Q: What does r2SCAN+rVV10 give for the reaction Si-O + NH3 → Si-NH2 + H-O of one molecule with one Si-O bond in non-crystalline TiSi2O6 (transition state for attack on a representative 1.63 Å Si–O bond, attacked Si coordinated by 4 O, leaving O by 2 Si at 126° to that bond) (remark: a learned potential made the glass; other bonds change too)?
A: The imaginary vibrational frequency with the remaining glass atoms frozen is 605 cm^-1, the r(Si_attacked–O_leaving) is 2.05 Å, the Si(attacked)–N(molecule) distance is 1.84 Å, the r(N_mol···H_transferred) is 1.33 Å and the distance between the leaving O and the transferred H is 1.14 Å.

Q: What does r2SCAN+rVV10 give for the reaction Ga-O + NH3 → Ga-NH2 + H-O of one molecule with one Ga-O bond in amorphous InGaZnO4 (at one 1.84 Å bond picked as typical, with the attacked Ga bonded to 4 O, and the leaving O to 2 Ga and 1 Zn at angles of 115° and 122° to the bond, at the transition state) (remark: a learned potential made the glass; other bonds change too; the attacked bond doesn't fully break)?
A: The imaginary vibrational frequency with the remaining glass atoms frozen is 584 cm^-1, the r(Ga_attacked–O_leaving) is 1.95 Å, the Ga(attacked)–N(molecule) distance is 2.61 Å, the r(N_mol···H_transferred) is 1.48 Å and the distance between the leaving O and the transferred H is 1.12 Å.